Simulation summary

crystal  space group  case  method  d(N–Hf) at the defect [Å]
bixbyite In2O3  Ia-3  nearest-neighbor N_O–Hf_In pair, defect charge 0, C1 point symmetry  PBEsol at r2SCAN's lattice  2.075